Calculated properties

crystal & symmetry & case & functional & remark & result \\
\hline
hydroxylated m-HfO2(-111) slab with 2.3 singly coordinated and 2.3 bridge-bonded OH groups per nm² of surface & - & surface O atom (bonded to 2 Hf; 0.7 Å below the adsorbate-free surface's top heavy atom) beside the adsorbed product of the step O-H* + (O)2Hf(C5H5)(NMe2)* → (O)3Hf(C5H5)* + HNMe2 (earlier: HfCp(NMe2)3 binds at O-H and loses NMe2 as HNMe2, then the grafted group loses NMe2 as HNMe2 to another O-H), at a coverage of 0.76/nm² & r2SCAN on r2SCAN+rVV10 geometries & the product may have lower forms & ground-state QTAIM charge of O -1.20 e; net Bader charge of the core-ionized oxygen atom, core-hole charge included -0.72 e \\
melt-quenched amorphous InGaZnO4 (quench rate 270 K/ps) & - & In atom (neighbours O at 2.07, 2.11, 2.22 and 2.36 Å; nearest metal Zn at 2.91 Å; 1.77 Å from the defect) with the most spin in its sphere at an O vacancy (charge +1; the missing O was bonded to 1 In and 3 Zn; nearest metals In at 1.8 Å, Zn at 2.2 Å, Zn at 2.4 Å, Zn at 2.5 Å and Ga at 3.5 Å) & LAK on r2SCAN geometries & not checked against measurements; a learned potential made the glass; it may ionize in a larger cell; the isotropic part lacks core polarization; this form is never the stable one in HSE06 & A_iso(¹¹⁵In) 3359 MHz; ¹¹⁵In hyperfine interaction along the principal axis of weakest coupling 3275 MHz; A_mid(¹¹⁵In) (hyperfine principal value of intermediate magnitude) 3281 MHz; largest-magnitude eigenvalue of the In-115 hyperfine matrix 3520 MHz \\
the (20-23)[1-210] symmetric tilt grain boundary in hcp Os & - & - & DFT-r2SCAN & not checked against measurements & separation energy 5.71 J/m^2 \\
amorphous indium gallium zinc oxide with an atomic ratio of In:Ga:Zn = 2:3:1 & - & In atom (bonded to 5 O; 3.79 Å from the defect) at an O vacancy (charge 0; the missing O was bonded to 1 In and 2 Ga; nearest metals Ga at 1.4 Å, Ga at 1.7 Å, In at 2.3 Å, Ga at 3.5 Å and Zn at 3.6 Å) & HSE06 on r2SCAN geometries & such values missed their lab check, which had only other elements; a learned potential made the glass & ¹¹⁵In quadrupolar coupling constant C_Q -102 MHz \\
beta-Si3N4 & P63/m & Hf on Si's site next to Si on N's site, charge +4, Cs symmetry, local vibrational mode: the 2nd highest of 4 found about its light atoms, mostly of atoms other than the defect's Si, in a phonon gap & DFT-r2SCAN & its lab check passed, but had no case like this; further local modes may be missing & harmonic frequency ω 803 cm-1; harmonic LVM frequency ω with ³⁰Si instead of ²⁸Si as the defect Si atom 803 cm-1 \\
amorphous In-Ga-Zn oxide (In:Ga:Zn = 4:2:3) & - & Zn atom (bonded to 5 O; 3.16 Å from the defect) at interstitial H (charge -1; as H on metal; nearest metals In at 1.8 Å, In at 2.1 Å, Zn at 2.5 Å, Ga at 2.5 Å and Zn at 3.2 Å) & HSE06 on r2SCAN geometries & such values missed their lab check; a learned potential made the glass; usually not the lowest form at this charge & C_Q(⁶⁷Zn) -14.5 MHz \\
gaseous SnHBr & - & name: bromohydridotin & ωB97X-D3(BJ) & - & R_Sn–H 1.765 Å; R_Sn–Br 2.498 Å; θ(Br–Sn–H) 93 ° \\
TiSi2 & Fddd & unsupported (001) film with a thickness of 0.64 nm, made, a shortest and c longest, 3 atomic planes, 5.1 ordered N adatoms per nm² on the top side, I ∥ [100] at 300 K & DFT-r2SCAN & not checked against measurements & G_ball/W 2.99 G₀/nm; ballistic conductance per unit area 0.362 ×10¹⁵ S/m²; bulk-normalized ballistic conductance per area 0.541; conductivity normalised by its bulk value at the same constant τ 0.318; ballistic conductance normalised by that of the bare film for the same transport direction 0.589 \\
isolated neutral Zr–Ag atom pair & - & lowest-lying state found, measured from the free-atom dissociation limit & scalar-relativistic LDA & not checked against measurements & interatomic potential at 1.3 Å 50.27 eV; interatomic potential at 1.4 Å 31.85 eV; interatomic potential at 1.5 Å 19.96 eV; interatomic potential at 1.6 Å 12.19 eV; interatomic potential at 1.8 Å 3.783 eV; interatomic potential at 2 Å 0.015 eV \\
gas-phase dissociative electron attachment e⁻ + TiCpH → TiCp + H⁻ & - & - & CCSD(T)//ωB97X-D3(BJ) & not checked against measurements; a ground state's spin is unsure & thermochemical onset at 0 K 2.48 eV \\
an O vacancy with added S near the interface of amorphous SiO2 on amorphous InGaZnO4 & - & 1.3 Å into the amorphous InGaZnO4 from interface 1 & DFT-HSE06 & one site in one model; includes a wider rearrangement of the stack; not checked against measurements & energy required to remove the S atom to a free neutral atom at fixed defect charge +1 3.09 eV \\
near-interfacial V_O defect with one F atom added, a-Al2O3 on a-InGaZnO4 & - & 1.6 Å into the a-InGaZnO4 from interface 2 & DFT-HSE06 & one site in one model; includes a wider rearrangement of the stack; a lower structure may be missing; not checked against measurements & binding energy of F relative to a free F atom (positive if bound), Fermi level at the VBM of amorphous InGaZnO4 2.27 eV; binding energy E_b referenced to an isolated F atom, positive for a bound state, for the Fermi level at the middle of the amorphous InGaZnO4 band gap 3.58 eV; F binding energy with E_F at the conduction band edge of a-InGaZnO4 (free-atom reference, positive = bound) 4.89 eV \\